Simulation summary

DFT-r2SCAN run on BeAlBS4 (I-4, tetragonal) finished: electronic contribution to the dielectric constant = 5.12, frequency of the lowest Γ-point optical mode = 175 cm⁻¹, wavenumber of the highest vibrational mode at the Brillouin zone center with TO–LO splitting = 699 cm⁻¹, mean polar phonon frequency = 355 cm⁻¹
Boltzmann equation in r2SCAN run on MgCo2O4 (P4122, tetragonal) (remark: without scattering by spins) finished: highest-to-lowest directional ratio of lattice thermal conductivity κ_l at room temperature obtained by solving the BTE with r2SCAN force constants = 1.11, lattice thermal conductivity along the least conductive direction at room temperature (BTE, r2SCAN) = 31.25 W/mK, κ_l,avg (300 K, phonon BTE, r2SCAN) = 32.36 W/mK
DFT-HSE06 run on Bi2TiO5 (Cmc21) finished: calculated minimum direct energy gap = 3.90 eV, mass per unit volume = 7.06 g cm⁻³, energy relative to the most stable decomposition products = -8 meV/atom
DFT-r2SCAN run on Lu2Sc2C3 (100) surface (I213, cubic) (remark: may be polar) finished: γ_surf = 2.0 J/m2
B3LYP run on Ti3SnO8 (Immm) finished: calculated minimum direct energy gap = 3.62 eV, calculated band gap with SOC = 3.62 eV, mass per unit volume = 4.91 g cm⁻³, energy relative to the most stable decomposition products = 61 meV/atom
DFT-r2SCAN run on Fe3Ni (P4/mmm, tetragonal) finished: max. atomic moment = 3.02 μ_B, μ_0M = 2.33 T, magnitude of the spin polarisation P at the Fermi energy = 64 %, energetic preference for ferromagnetism over the lowest-lying alternative ordering = 53 meV per magnetic atom
DFT-r2SCAN run on NbAsO4 (Pna21, orthorhombic) finished: ε_∞ (r2SCAN) = 5.11
isotropic Eliashberg theory in r2SCAN run on Ti4VC5 (C2/m, monoclinic) finished: T_c (iso. Eliashberg, r2SCAN, incl. any SOC correction) = 0.7 K
r2SCAN+rVV10 run on Th4GeTeSe2 (P4/mmm, tetragonal) finished: cell volume per atom = 28 Å^3/atom
DFT-r2SCAN run on CoAg3 (001) surface (P4/nmm, tetragonal) finished: γ_surf = 1.0 J/m2
phonons alone in r2SCAN, at 300 K run on LuHfN2 (R-3m) finished: electron mean free path λ at room temperature (r2SCAN) = 9.8 nm
DFT-r2SCAN run on Cs2SnH6 (Fm-3m) finished: mass per unit volume = 3.63 g cm⁻³, energy relative to the most stable decomposition products = 48 meV/atom, E_coh = 2.17 eV/atom